First-principles data

Calculations on the reaction Mo(N(CH3)2)* + H* → Mo* + HN(CH3)2* on Mo(111) with rev-vdW-DF2 yield a r(Mo···N) of the scissile bond in the transition structure of 3.55 Å, a TS N···H distance (bond formation) of 1.44 Å, a magnitude of the imaginary frequency at the transition state in the rigid-slab approximation of 1164 cm^-1, a q_Bader(ads) at the TS of -0.51 e and a ZPE correction to the forward barrier of -0.05 eV. Calculations on the reaction MoN(CO)3* → Mo(CO)3* + N* on Mo/N-terminated β-Mo2N(001) with rev-vdW-DF2 yield a r(Mo···N) of the scissile bond in the transition structure of 2.70 Å, a magnitude of the imaginary frequency at the transition state in the rigid-slab approximation of 88 cm^-1, a q_Bader(ads) at the TS of -2.25 e and a ZPE correction to the forward barrier of 0.00 eV.